At the DFT-r2SCAN level, MgZrN2 (R-3m) (at 300 K) shows an intragrain lattice thermal conductivity along a for a grain size of 100 nm of 12 W/mK, a single-grain lattice thermal conductivity κ_l (b axis, 100 nm grain) of 12 W/mK and a lattice thermal conductivity along the c axis within a single 100 nm grain of 5.8 W/mK.